First-principles data

gaseous OsOF⁻, singlet, anion of: fluorooxoosmium by ωB97X-D3(BJ) => net Hirshfeld charge on the Os atom -0.33 e, net Hirshfeld charge on the O atom -0.37 e, net Hirshfeld charge on the F atom -0.30 e
gas-phase dissociation WO(NMe2)2 → WO(NMe2) + NMe2 by PBE0-D3(BJ)//ωB97X-D3(BJ) (remark: not checked against measurements) => BDE at 0 K 3.99 eV
clean (0001) facet of Ru, reaction Ru(dmbd)(CO)3 → Ru(dmbd)(CO)2* + CO* (Ru(dmbd)(CO)3 = tricarbonyl(2,3-dimethylbutadiene)ruthenium) at a full inhibitor layer of (dimethylamino)trimethylsilane (bound by SiMe3(NMe2) → SiC5H14N* + ½ H2; 1.9 per nm²), less one molecule per cell,, in-plane cell area 1.57 nm² by r2SCAN+rVV10 (remark: not checked against measurements; from a constrained structure, not a true saddle) => ΔE‡ relative to the separated reactants -4.08 eV, transition-state energy relative to the adsorbed state 0.13 eV
monolayer GaS on a polar monolayer of α-In2Se3, 2×2 on √3×√3 cells, rotated by 30°, the polar layer strained to fit, the polar layer's dipole towards GaS, which lies on its fourfold side by r2SCAN+rVV10 (remark: not checked against measurements) => conduction-band offset (CBO) of GaS with respect to the polar layer 0.656 eV, E_CB of GaS on the vacuum scale (zero in the vacuum beneath the polar layer) -5.070 eV